Crystal, Symmetry, System, Method, Remark, Result
Ni3Si, Pm-3m, "V_Si–H complex, H adjacent to 3 Ni, relative to the defect-free crystal and gas-phase H2, pure Si as reservoir for the removed Si", RPBE on rescaled r2SCAN geometries, not checked against measurements, solution energy (without zero-point energy) 3.12 eV; solution energy (with zero-point energy from r2SCAN) 3.18 eV
NiSi, Pnma, "point defect Ti_Ni, chemical potentials bounded by the elemental phases or spontaneous vacancy formation, competing compounds not considered", optB86b-vdW on r2SCAN geometries, not checked against measurements, "solution energy (Ni-rich, Ti from bulk Ti) 1.24 eV; solution energy (Si-rich, Ti from bulk Ti) 0.25 eV"
OSG network (SiCOH) of composition Si32C16O48H32 whose bridging units are 25% CH2, -, "one HF molecule, site of lowest insertion energy in one supercell, nearest atom of the unperturbed glass 2.03 Å from its center, tightest contact H–O 1.55 Å", PBE0-D3(BJ) on r2SCAN+rVV10 geometries, not checked against measurements; the glass is a bond-switching model, "solution energy (from the free gas, negative if bound) -0.51 eV"
"ordinary-density a-SiO2 from a bond-switching model, with one extra Zn atom", -, "charge state +2, EF at midgap, averaged over the lowest-energy site of each cell", HSE06 on r2SCAN geometries, not checked against measurements; the glass is a bond-switching model, solution energy (against a free Zn atom) 1.17 eV
Al3Sc, Pm-3m, "point defect Au_Sc, chemical potentials bounded by the elemental phases or spontaneous vacancy formation, competing compounds not considered", optB86b-vdW on r2SCAN geometries, not checked against measurements, "solution energy (Al-rich, Au from bulk Au) 0.49 eV; solution energy (Sc-rich, Au from bulk Au) 2.41 eV"
SiO2 (amorphous), -, "one He atom, site of lowest insertion energy in one supercell, nearest atom of the unperturbed glass 3.07 Å from its center, tightest contact He–O 3.07 Å", r2SCAN+rVV10, not checked against measurements; a learned potential made the glass, "solution energy (from the free gas, negative if bound) -0.04 eV; zero-point correction to the solution energy 0.01 eV"
NiAl, Pm-3m, "point defect In_Ni, chemical potentials bounded by the elemental phases or spontaneous vacancy formation, competing compounds not considered", optB86b-vdW on r2SCAN geometries, not checked against measurements, "solution energy (Ni-rich, In from bulk In) 3.19 eV; solution energy (Al-rich, In from bulk In) 2.13 eV"
interstitial Tl in a-SiN:H with 20 at.% H, -, "charge state +2, EF at midgap, averaged over the lowest-energy site of each cell", r2SCAN, not checked against measurements; the glass is a bond-switching model; charge or spin leaves the guest in some cells; the guest binds to a flaw of the glass in some cells, solution energy (against bulk Tl) 3.38 eV; solution energy (against a free Tl atom) 1.30 eV